Simulation summary

| compound | space group | system | functional | Ta-N bond length (most elongated bond of this type) under a tensile strain of 12.5% [Å] | Ta-N bond length (most elongated bond of this type) under a tensile strain of 15% [Å] | Ta-N bond length (most elongated bond of this type) under a tensile strain of 17.5% [Å] | Ta-N bond length (most elongated bond of this type) under a tensile strain of 19% [Å] | Ta-N bond length (most elongated bond of this type) under a tensile strain of 19.6% [Å] | Ta-N bond length (most elongated bond of this type) under a tensile strain of 20% [Å] |
|---|---|---|---|---|---|---|---|---|---|
| hexagonal TaN | P-62m | ε phase, tension parallel to [2-1-10] under uniaxial-stress conditions | r2SCAN | 2.230 | 2.287 | 2.364 | 2.460 | 2.495 | 2.521 |